According to the study of a defect (r2SCAN+rVV10, against HSE06's band edges, with one trapped carrier's self-interaction removed), an interstitial P atom in tetragonal MgBeSn2As4 (I-4) has a ΔE_f of the defect at midgap under optimal growth conditions for its formation of 2.48 eV and an interstitial formation energy at mid-gap (elemental reference) of 2.28 eV. At the the study of adsorption in HSE06+D4 (starting from r2SCAN's structures) level, rhombohedral Sr2IrSi(0001) surface (R3m) shows an adsorption energy E_ads of CO calculated using HSE06 with the D4 dispersion correction of -0.84 eV.